DFT results

a single Cu adatom at an A step (with a square microfacet), with Mg in every second site of its edge, of Cu(111) was studied in transition-state theory on PBEsol with r²SCAN+rVV10's prefactor (remark: the same calculation in r2SCAN+rVV10 missed its lab check on barriers; the adatom is metastable, as it's lower once it enters or rearranges the surface; the added element's arrangement is assumed; only a scale, as the barrier is under 3 kT), where its rate per path of hopping on the terrace (100 °C) equals 1.7e+11 s⁻¹, its rate per path of hopping on the terrace (250 °C) equals 3.4e+11 s⁻¹ and its rate per path of hopping on the terrace (400 °C) equals 5e+11 s⁻¹.

Within transition-state theory on PBEsol, a single Mo atom adsorbed at an A-type, square-microfaceted step of Rh(111) (remark: the same calculation in r2SCAN+rVV10 missed its lab check on barriers; the adatom is metastable, as it's lower once it enters or rearranges the surface) is found to have a rate per path of hopping on the terrace (25 °C) of 73000 s⁻¹, a rate per path of hopping on the terrace (100 °C) of 2.6e+06 s⁻¹, a rate per path of hopping on the terrace (250 °C) of 1.5e+08 s⁻¹ and a rate per path of hopping on the terrace (400 °C) of 1.4e+09 s⁻¹.